## Ga-Zn-O in the amorphous phase (Ga:Zn at. ratio 1:1), Ga atom (bonded to 4 O at 1.83 to 1.89 Å), pristine, quenched model 6
LAK on r²SCAN geometries results
remark: such values missed their lab check; a learned potential made the glass
⁷¹Ga quadrupolar coupling constant C_Q: 18.7 MHz

## amorphous In-Ga oxide (In:Ga = 1:1), Ga atom (bonded to 5 O; 3.89 Å from the defect) at an O vacancy holding one H (charge +1; as H on metal; the missing O was bonded to 2 In and 2 Ga; nearest metals Ga at 1.6 Å, In at 2.2 Å, In at 2.3 Å, Ga at 2.6 Å and Ga at 3.6 Å)
HSE06 on r²SCAN geometries results
remark: such values missed their lab check; a learned potential made the glass
⁷¹Ga quadrupolar coupling constant C_Q: 23.7 MHz

## In-Ga-O in the amorphous phase (In:Ga at. ratio 1:5), Ga atom (bonded to 5 O at 1.88 to 1.98 Å) (the lower in coupling of 2 such), pristine, quenched model 7
r²SCAN with semicore states results
remark: such values missed their lab check; a learned potential made the glass
⁷¹Ga quadrupolar coupling constant C_Q: 16.4 MHz

## Ga-Zn-O in the amorphous phase (Ga:Zn at. ratio 5:1), Ga atom (bonded to 4 O; 3.80 Å from the defect) at an O vacancy holding one H (charge -1; as H on metal; the missing O was bonded to 2 Ga and 1 Zn; nearest metals Ga at 1.4 Å, Ga at 1.8 Å, Zn at 2.8 Å, Ga at 3.2 Å and Ga at 3.3 Å)
LAK on r²SCAN geometries results
remark: such values missed their lab check; a learned potential made the glass; metals trap two of the electrons
⁷¹Ga quadrupolar coupling constant C_Q: 19.3 MHz

## Ga-Zn-O in the amorphous phase (Ga:Zn at. ratio 2:1), Ga atom (bonded to 4 O and 1 H; to 5 O without the defect; 1.79 Å from the defect) at an O vacancy holding one H (charge +1; as H on metal; the missing O was bonded to 2 Ga and 2 Zn; nearest metals Zn at 1.9 Å, Ga at 1.9 Å, Zn at 2.4 Å, Ga at 2.4 Å and Zn at 3.4 Å)
LAK on r²SCAN geometries results
remark: such values missed their lab check; a learned potential made the glass
⁷¹Ga quadrupolar coupling constant C_Q: -20.5 MHz

## a-Ga$_{2}$O$_{3}$, Ga atom (with a share of the trapped electrons; neighbours O at 1.88, 2.01, 2.04 and 2.34 Å; nearest metal Ga at 2.64 Å; 1.67 Å from the defect) at an O vacancy (charge 0; the missing O was bonded to 3 Ga; nearest metals Ga at 1.7 Å, Ga at 1.7 Å, Ga at 2.1 Å, Ga at 3.1 Å and Ga at 3.2 Å)
LAK on r²SCAN geometries results
remark: such values missed their lab check; a learned potential made the glass
⁷¹Ga quadrupolar coupling constant C_Q: -28.0 MHz
electric-field-gradient (EFG) asymmetry η: 0.20

## non-crystalline InGaZnO$_{4}$ formed by cooling at 270 kelvin per picosecond, Ga atom (bonded to 5 O; 3.39 Å from the defect) at two interstitial H from a split H2 (charge 0; as one H on metal and a hydroxyl; the metals nearest to either H are Zn at 1.7 Å, In at 2.1 Å, Zn at 2.5 Å, Zn at 2.5 Å and In at 2.7 Å)
DFT-r2SCAN results
remark: such values missed their lab check; a learned potential made the glass
⁷¹Ga quadrupolar coupling constant C_Q: -24.8 MHz
electric-field-gradient (EFG) asymmetry η: 0.39

## In-Ga-O in the amorphous phase (In:Ga at. ratio 2:1), Ga atom (bonded to 5 O; 3.31 Å from the defect) at interstitial H (charge +1; as a hydroxyl; nearest metals In at 2.5 Å, In at 2.6 Å, In at 2.8 Å, Ga at 2.9 Å and In at 3.0 Å)
LAK on r²SCAN geometries results
remark: such values missed their lab check; a learned potential made the glass; includes a lasting rearrangement of the glass
⁷¹Ga quadrupolar coupling constant C_Q: 17.0 MHz

## amorphous In-Ga-Zn oxide (In:Ga:Zn = 2:3:1), Ga atom (bonded to 5 O; 3.43 Å from the defect) at an O vacancy holding two H (charge +2; as one H on metal and a hydroxyl; the missing O was bonded to 1 In, 2 Ga and 1 Zn; nearest metals Ga at 1.8 Å, Ga at 2.3 Å, In at 2.4 Å, Zn at 2.8 Å and Ga at 3.4 Å)
DFT-r2SCAN results
remark: such values missed their lab check; a learned potential made the glass; the sign means little, as η is near 1
⁷¹Ga quadrupolar coupling constant C_Q: -13.6 MHz
electric-field-gradient (EFG) asymmetry η: 1

## In-Ga-O in the amorphous phase (In:Ga at. ratio 1:2), Ga atom (bonded to 4 O; 3.96 Å from the defect) at an O vacancy (charge +2; the missing O was bonded to 1 In and 2 Ga; nearest metals In at 2.4 Å, Ga at 2.5 Å, Ga at 2.6 Å, Ga at 2.8 Å and Ga at 3.2 Å)
LAK on r²SCAN geometries results
remark: such values missed their lab check; a learned potential made the glass; includes a lasting rearrangement of the glass
⁷¹Ga quadrupolar coupling constant C_Q: 17.9 MHz

## amorphous In-Ga-Zn oxide (In:Ga:Zn = 3:2:1), Ga atom (bonded to 5 O; 3.70 Å from the defect) at an O vacancy holding one H (charge +1; as H on metal; the missing O was bonded to 2 In and 1 Ga; nearest metals Ga at 1.8 Å, In at 2.2 Å, In at 2.3 Å, In at 3.6 Å and Ga at 3.7 Å)
HSE06 on r²SCAN geometries results
remark: such values missed their lab check; a learned potential made the glass
⁷¹Ga quadrupolar coupling constant C_Q: 16.1 MHz

## amorphous In-Ga-Zn oxide (In:Ga:Zn = 1:4:1), Ga atom (bonded to 4 O; 3.48 Å from the defect) at interstitial H (charge +1; as a hydroxyl; nearest metals Ga at 2.4 Å, Zn at 2.5 Å, Ga at 3.1 Å, Ga at 3.2 Å and Ga at 3.3 Å)
DFT-r2SCAN results
remark: such values missed their lab check; a learned potential made the glass; includes a lasting rearrangement of the glass
⁷¹Ga quadrupolar coupling constant C_Q: 22.3 MHz
electric-field-gradient (EFG) asymmetry η: 0.59

## amorphous In-Ga-Zn-O (In:Ga:Zn = 2:1:3), Ga atom (bonded to 4 O; 2.60 Å from the defect) at an O vacancy holding two H (charge +2; as one H on metal and a hydroxyl; the missing O was bonded to 1 Ga and 3 Zn; nearest metals Zn at 1.9 Å, Zn at 2.0 Å, Zn at 2.3 Å, Ga at 3.1 Å and Zn at 3.4 Å)
HSE06 on r²SCAN geometries results
remark: such values missed their lab check; a learned potential made the glass
⁷¹Ga quadrupolar coupling constant C_Q: -11.7 MHz

## amorphous Ga-Zn oxide (Ga:Zn = 1:2), Ga atom (neighbours O at 1.87, 1.89 and 1.91 Å; H at 1.52 Å; nearest metal Zn at 2.87 Å; 1.52 Å from the defect) at interstitial H (charge -1; as H on metal; nearest metals Ga at 1.5 Å, Ga at 2.6 Å, Zn at 2.9 Å, Zn at 3.0 Å and Ga at 3.1 Å)
DFT-r2SCAN results
remark: such values missed their lab check; a learned potential made the glass; usually not the lowest form at this charge; includes a lasting rearrangement of the glass
⁷¹Ga quadrupolar coupling constant C_Q: -30.6 MHz
electric-field-gradient (EFG) asymmetry η: 0.67

## amorphous In-Ga-Zn-O (In:Ga:Zn = 1:1:2), Ga atom (bonded to 4 O; 3.57 Å from the defect) at an O vacancy with one H 3.1 Å away (charge -1; as H on metal; the missing O was bonded to 2 Ga and 1 Zn; the metals nearest to the vacant site are In at 1.8 Å, Zn at 2.1 Å, Ga at 2.7 Å, In at 3.0 Å and Ga at 3.1 Å)
LAK on r²SCAN geometries results
remark: such values missed their lab check; a learned potential made the glass; it may ionize in a larger cell; metals trap two of the electrons, and in HSE06 such forms are almost never as stable as charge +1
⁷¹Ga quadrupolar coupling constant C_Q: 20.7 MHz

## Ga-Zn-O in the amorphous phase (Ga:Zn at. ratio 1:5), Ga atom (bonded to 4 O; 3.08 Å from the defect) at an O vacancy (charge +2; the missing O was bonded to 1 Ga and 3 Zn; nearest metals Zn at 2.3 Å, Zn at 2.4 Å, Zn at 2.5 Å, Ga at 3.1 Å and Zn at 3.4 Å)
DFT-r2SCAN results
remark: such values missed their lab check; a learned potential made the glass; includes a lasting rearrangement of the glass
⁷¹Ga quadrupolar coupling constant C_Q: 23.5 MHz
electric-field-gradient (EFG) asymmetry η: 0.21